DFT results

Crystal  Space group  Case  Method  Remark  Result  observed
In4NPAs2  P-42m  S dopant on an As site (S_As), 1/8 substitution  PBEsol  -  substitution energy E_sub -1.0 eV  -
ordered Ge1.5Si3.5C  P3m1  neutral Ge monovacancy (V_Ge) (next to 4 Si), periodic cell with 48 atoms  HSE06  -  near-Fermi-level density of states (DOS, window half-width ≈ 0.4 eV) 0.123 states/eV per atom  -
Hf4Zr2C3O2  C2  -  SCAN+rVV10  -  near-Fermi-level density of states (DOS, window half-width ≈ 0.4 eV) 0.271 states/eV per atom  -
UB12  Fm-3m  (001) slab, slab thickness = 11.1 Å  r2SCAN  -  vacuum work function 5.0 eV  UB12 (Fm-3m): work function 2.96 eV (298 K)
GeS2  I-42d  Mg substituting for Ge, 1 in 10  r2SCAN  -  length of lattice vector a 5.565 Å; lattice constant c 9.348 Å; mean dopant-site bond length (CN = 4) 2.443 Å; change in cell volume per atom -0.452 %  -
Ag4SiCO6  Pm  -  r2SCAN  -  volumetric mass density 6.261 g/cc; average nearest-neighbor distance ⟨d_NN⟩ 1.715 Å; length of lattice vector a 2.961 Å; lattice constant b 10.23 Å; lattice constant c 4.973 Å; interaxial angle β in the conventional cell 92.49 °  -
Ba3Ca3As2P4  P-62m  neutral Ba monovacancy (V_Ba), 36 atoms per supercell, pure elements as reference  SevenNet-l3i5 (machine-learned potential)  -  defect formation enthalpy ΔH_f 3.0 eV  -
MgHf4N5  I4/m  neutral H interstitial (H_i), 30 atoms per supercell, pure elements as reference  revTPSS  doubtful: it includes the strain energy of another functional's geometry  defect formation enthalpy ΔH_f 1.6 eV  -
YbMgSn  P-62m  (10-10) slab, slab thickness = 19.5 Å  SevenNet-l3i5 (machine-learned potential)  -  surface formation energy 0.7 J/m²  -
alpha-V2O5  Pmmn  Re substituting for V, 1 in 8  r2SCAN  -  total spin magnetic moment of the cell 2 μ_B; maximum site-projected spin moment 0.606 μ_B  -
In3GaP3As  Amm2  neutral P monovacancy (V_P) (next to 1 Ga and 3 In), 32 atoms per supercell, pure elements as reference  r2SCAN  -  defect formation enthalpy ΔH_f 2.8 eV  -
RbK3Na2As2  P3m1  (11-20) slab, slab thickness = 13.3 Å  HISS  -  calculated minimum vertical band gap 0.565 eV  -